DFT results

1. NbVP [P31m], $\mathrm{Mn_{V}}$, substituted fraction x = 1/9: r2SCAN-L DOS near E$_F$ (about ±0.4 eV) 0.604 states/eV per atom
2. IrCu$_2$Al$_9$ [P4/mmm], $\mathrm{Si_{Al}}$ (site 4 of 4), substituted fraction x = 1/36: DFT-PBEsol DOS near E$_F$ (about ±0.4 eV) 0.348 states/eV per atom
3. SrPt$_4$Ge$_{12}$ [Im-3], $\mathrm{Al_{Ge}}$, substituted fraction x = 1/24: DFT-PBEsol DOS near E$_F$ (about ±0.4 eV) 0.472 states/eV per atom
4. rutile VO2 [P42/mnm], Se substituting for O, 6.25% Se: DFT-r2SCAN DOS near E$_F$ (about ±0.4 eV) 0.199 states/eV per atom, spin polarisation near the Fermi level 83.84 %, total spin moment per cell 8 μ_B, maximum site-projected spin moment 1.137 μ_B
5. Ti$_{15}$Te$_{10}$Br$_2$ [P-1], widely separated impurity pair: DFT (LDA) DOS near E$_F$ (about ±0.4 eV) 0.829 states/eV per atom
6. NiAs-type AlP [P63/mmc], Pt substituting for Al, 1 in 18: DFT-r2SCAN DOS near E$_F$ (about ±0.4 eV) 0.113 states/eV per atom
7. MgCu$_2$O$_4$ [Imma], neutral $\mathrm{Li_{i}}$, simulation box of 28 atoms: DFT-PBEsol DOS near E$_F$ (about ±0.4 eV) 0.526 states/eV per atom, spin polarisation near the Fermi level -18.77 %, total spin moment per cell 3.312 μ_B, maximum site-projected spin moment 0.845 μ_B
8. Sc$_4$BiSe$_2$ [P2$_1$/m], $\mathrm{Sn_{Bi}}$, substituted fraction x = 1/4: DFT-PBEsol DOS near E$_F$ (about ±0.4 eV) 0.668 states/eV per atom
9. TiNbSi [P31m], Mg substituting for Ti, 1 in 9: vdW-DF3-opt1 DOS near E$_F$ (about ±0.4 eV) 0.587 states/eV per atom
10. TaNi$_5$ [P-1]: DFT-r2SCAN DOS near E$_F$ (about ±0.4 eV) 0.884 states/eV per atom
11. CrNi$_5$P [P4/mmm], $\mathrm{Se_{P}}$, substituted fraction x = 1/4: DFT-r2SCAN DOS near E$_F$ (about ±0.4 eV) 0.797 states/eV per atom, spin polarisation near the Fermi level 55.02 %, total spin moment per cell 13.49 μ_B, maximum site-projected spin moment 2.856 μ_B
12. Ag$_2$SnSb [P2$_1$/m]: DFT-HSE06 DOS near E$_F$ (about ±0.4 eV) 0.314 states/eV per atom
13. Pd7InBi2Te2 [I4/mmm], neutral In-on-Te antisite, 24-atom cell: BEEF-vdW DOS near E$_F$ (about ±0.4 eV) 0.401 states/eV per atom
14. Nb$_2$MoN$_3$ [P-6m2], neutral $\mathrm{Mo_{Nb}}$ (site 2 of 3), simulation box of 48 atoms: DFT-HSE06 DOS near E$_F$ (about ±0.4 eV) 0.365 states/eV per atom
15. Ca2Rh3P [R-3m], Ni substituting for Rh, 1 in 12: r2SCAN+rVV10 DOS near E$_F$ (about ±0.4 eV) 0.450 states/eV per atom
16. MnNi$_5$P [P4/mmm]: DFT-PBEsol DOS near E$_F$ (about ±0.4 eV) 0.613 states/eV per atom, spin polarisation near the Fermi level 38.13 %, maximum site-projected spin moment 3.325 μ_B